Simulation summary

Sc<sub>11</sub>Nb<sub>3</sub>O<sub>24</sub> (P1, no. 1), native Nb interstitial by DD-RSH-CAM (remark: further charges may be stable) => (2+/1+) defect level above the top of the valence band 5.19 eV, (2+/1+) defect level below the bottom of the conduction band 0.62 eV
CaMnF<sub>6</sub> (01-12) (R-3, no. 148), outermost layer F, subsurface 2 F, from the bulk band edges by r2SCAN+U => CBM depth below vacuum 5.94 eV
C<sub>11</sub>H<sub>16</sub>Cl<sub>3</sub>N<sub>5</sub>Pd (P-1, no. 2), Se on the Cl site, site 2i at 0.05 0.89 0.79 by r2SCAN+rVV10 with HSE06 band edges => zero-phonon transition energy for hole capture by the q = -1 defect 2.21 eV, lattice relaxation energy for hole capture by the -1 charge state 0.23 eV, mean phonon energy E<sub>ph</sub> for capture of a hole by the -1 charge state 102 meV, classical NMP hole-capture barrier (initial charge state -1) 4.24 eV, emission maximum assuming radiative hole capture by a center of charge -1 1.98 eV, emission FWHM at 300 K for hole capture in charge state -1 0.37 eV
K<sub>3</sub>Cd<sub>2</sub>SbO<sub>6</sub> (C2/m, no. 12), Li on the Cd site, in the growth that favours it most by r2SCAN with HSE06 band edges (remark: further charges may be stable) => formation energy at the VBM for charge state +1 1.62 eV, formation energy at the VBM for charge state 0 1.44 eV, formation energy at the VBM for charge state -1 2.43 eV
Zr(PO<sub>4</sub>)F (C2/c, no. 15), Ta on the Zr site, in the growth that favours it most by r2SCAN with HSE06 band edges => formation energy at the VBM for charge state +1 -2.78 eV, formation energy at the VBM for charge state 0 1.78 eV, formation energy at the VBM for charge state -1 7.47 eV
GaN, C on the Ga site complexed with F on the N site by HSE06 (remark: shallow levels aren't counted) => most positive stable charge state 3 e, most negative thermodynamically stable charge state 0 e
Ti6Mn5Pt (Immm), (011) surface, ending in Pt over Ti and, on the other side, ending in Ti over Mn by r2SCAN => mean E<sub>surf</sub> 2.20 J/m2, half the trace of the mean surface stress tensor (tensile positive) 0.3 N/m
InAsS4 (I-4), Cr on In's site by r2SCAN+rVV10 with HSE06 band edges (remark: further charges may be stable) => zero-phonon transition energy for hole capture by the q = -1 defect 1.91 eV, lattice relaxation energy for hole capture by the -1 charge state 0.52 eV, mean phonon energy E<sub>ph</sub> for capture of a hole by the -1 charge state 28 meV, lower bound on the Huang–Rhys factor S for hole capture in charge state -1 18.9, classical NMP hole-capture barrier (initial charge state -1) 0.92 eV, emission maximum assuming radiative hole capture by a center of charge -1 1.39 eV
LiNO3 (R-3c), (0001) surface, ending in half a plane of Li over NO3 by r2SCAN => E<sub>SS</sub> − E<sub>V</sub> (filled surface states) 0.42 eV, scalar surface stress ½ Tr f (positive if tensile) -0.9 N/m
m-HfO<sub>2</sub>, Si on the Hf site complexed with a Hf vacancy by r2SCAN (remark: the host may rearrange around Si_Hf–v_Hf(0); Si_Hf–v_Hf can rearrange into a lower defect) => metastable (0/1-) defect level above the top of the valence band 1.16 eV
Ca<sub>4</sub>RuO<sub>6</sub> (01-12) (R-3c, no. 167), outermost layer a half layer of Ca, subsurface O, from the bulk band edges by r2SCAN (remark: The ionisation energy lies outside the usual range, so it may be wrong) => CBM depth below vacuum 0.85 eV
Hf<sub>2</sub>InN (P6<sub>3</sub>/mmc, no. 194) by r2SCAN => formation energy from the elements -1.14 eV/atom
ZnTe, diffusion of Zn-site Mg via Zn vacancies, charge state -2 by r2SCAN => barrier to long-range migration in three dimensions 1.37 eV, energy of the highest saddle point for an impurity jump 0.72 eV
CaAuAs (10-12) (P6<sub>3</sub>/mmc, no. 194), outermost layer AuAs, subsurface 2 Ca by r2SCAN => surface energy per unit area 0.73 J/m2
Ag<sub>2</sub>In<sub>2</sub>SeS<sub>3</sub> (C2, no. 5), F on the S site, site 2b at 0 0.25 0.5, in the growth that favours it most by r2SCAN+rVV10 with HSE06 band edges (remark: further charges may be stable) => formation energy at the VBM for charge state +1 0.34 eV, formation energy at the VBM for charge state -1 2.86 eV
Ag<sub>2</sub>InGaS<sub>4</sub> (I-4, no. 82), small electron polaron by r2SCAN (remark: no self-trapped carrier was found) => stabilisation energy of the self-trapped state 0.00 eV
Al<sub>7</sub>BN<sub>8</sub> (021) (Cm, no. 8), outermost layer Al<sub>3</sub>BN<sub>4</sub>, subsurface Al<sub>4</sub>N<sub>3</sub>, from the bulk band edges by HSE06 => ionization potential 7.37 eV
MnAlCrO<sub>4</sub> (001) (Imma, no. 74), outermost layer a half layer of Mn, subsurface 2 O and 2 Cr, from the bulk band edges by r2SCAN+U => ionization potential 4.62 eV
MgZn<sub>7</sub>Se<sub>8</sub> (F-43m, no. 216), Mg vacancy by HSE06 (remark: further charges may be stable) => (3+/2+) defect level above the top of the valence band 0.04 eV, (3+/2+) defect level below the bottom of the conduction band 2.45 eV, (2+/0) defect level above the top of the valence band 0.47 eV, (2+/0) defect level below the bottom of the conduction band 2.01 eV, (0/1-) defect level above the top of the valence band 0.77 eV, (0/1-) defect level below the bottom of the conduction band 1.72 eV
CdZn2Te3 (Cc), V on Zn's site, site 4a at 0.0 0.25 0.5 by r2SCAN+rVV10 with HSE06 band edges => photoluminescence linewidth at 300 K for recombination of a conduction-band electron with the defect in charge state +1 0.26 eV
AsSe<sub>2</sub> (110) (C2/m, no. 12), outermost layer As, subsurface Se by r2SCAN+rVV10 => scalar surface stress ½ Tr f (positive if tensile) 0.0 N/m
Pd(IO3)2 (Pbca) by r2SCAN+rVV10 => monolayer electron affinity 4.48 eV, layer thickness z<sub>max</sub> − z<sub>min</sub> from atomic coordinates 6.09 angstrom, interlayer d-spacing of the bulk 7.44 angstrom, shortest interatomic distance between layers 2.71 angstrom
Li<sub>8</sub>N<sub>2</sub>Se (I4<sub>1</sub>md, no. 109), Se vacancy by r2SCAN with HSE06 band edges (remark: further charges may be stable) => number of singly occupied orbitals in the +2 charge state 0.00, number of singly occupied orbitals in the +1 charge state 1, number of singly occupied orbitals in the 0 charge state 0.00
Cd<sub>4</sub>BeSe<sub>5</sub> (I-4, no. 82), In on the Cd site by r2SCAN+rVV10 with HSE06 band edges => (1+/0) defect level above the top of the valence band 1.95 eV, (1+/0) defect level below the bottom of the conduction band 0.02 eV